{"compound": "C2H2 adsorbed on Si(100)-(2×1), with one H on each dimer atom", "system": "coverage 0.85 per nm², reacted: 2 of its C on 1 Si, inserted into a surface bond, and in the surface 1 Si-Si bond opened", "method": "r2SCAN+rVV10", "remark": "not checked against measurements; other products may be lower", "reactive adsorption energy from the gas (negative if exothermic) [eV]": -2.16}
{"compound": "BCl3 adsorbed on bare θ-TaN(0001), ending in Ta", "system": "coverage 1.12 per nm², reacted: split into BCl2 (on Ta) and Cl (on Ta), 1 B-Cl bond opened", "method": "r2SCAN+rVV10", "remark": "this method missed its lab check; the surface is metastable, as it has a lower form; other products may be lower", "reactive adsorption energy from the gas (negative if exothermic) [eV]": -4.60}
{"compound": "SiCl4 adsorbed on hydroxylated monoclinic ZrO2(-111), with 2.3 terminal OH, 2.3 bridging OH and 2.3 H2O per nm²", "system": "coverage 0.75 per nm², reacted: split into SiCl3 (on O) and Cl (on Zr), 1 Si-Cl bond opened", "method": "rev-vdW-DF2//r2SCAN+rVV10", "remark": "not checked against measurements; other products may be lower", "reactive adsorption energy from the gas (negative if exothermic) [eV]": -2.00}
{"compound": "SiCl2 on hydroxylated monoclinic HfO2(-111) with 2.3 terminal and 2.3 bridging OH per nm²", "system": "coverage 0.76 per nm², reacted: split into SiCl (on Hf and O) and Cl (on Hf), 1 Si-Cl bond opened", "method": "HSE06-D3//r2SCAN+rVV10", "remark": "not checked against measurements; other products may be lower", "reactive adsorption energy from the gas (negative if exothermic) [eV]": -3.28}
{"compound": "SiH2Cl2 on hydroxylated wurtzite ZnO (10-10) with 3.0 on-top OH, 3.0 bridging OH and 3.0 co-adsorbed H2O molecules per nm²", "system": "coverage 0.75 per nm², reacted: split into SiOH3Cl (with OH from the surface, unbound) and Cl (on Zn), 1 Si-Cl bond opened", "method": "rev-vdW-DF2//r2SCAN+rVV10", "remark": "not checked against measurements; other products may be lower", "reactive adsorption energy from the gas (negative if exothermic) [eV]": -1.49}
{"compound": "N2O adsorbed on bare RuAl(110)", "system": "coverage 1.00 per nm², reacted: split into N2 (on Ru) and O (on Al and Ru), 1 N-O bond opened", "method": "rev-vdW-DF2", "remark": "the same calculation in r2SCAN+rVV10 missed its lab check; other products may be lower", "reactive adsorption energy from the gas (negative if exothermic) [eV]": -4.47}
{"compound": "clean amorphous Al2O3 with adsorbed SiCl4", "system": "coverage 0.90 per nm², reacted: split into SiCl2 (on O) and 2 × Cl (on Al), 2 Si-Cl bonds opened", "method": "HSE06-D3//r2SCAN+rVV10", "remark": "not checked against measurements; one small patch, and a learned potential made the glass; other products may be lower", "reactive adsorption energy from the gas (negative if exothermic) [eV]": -3.19}
{"compound": "Ti(NMe2)4 adsorbed on Ge(100)-(2×1), with one Cl on each dimer atom", "system": "coverage 0.78 per nm², reacted: split into TiC6H18N3Cl (with Cl from the surface, unbound) and C2H6N (on Ge), 1 Ti-N bond opened", "method": "rev-vdW-DF2//r2SCAN+rVV10", "remark": "not checked against measurements; other products may be lower", "reactive adsorption energy from the gas (negative if exothermic) [eV]": -1.26}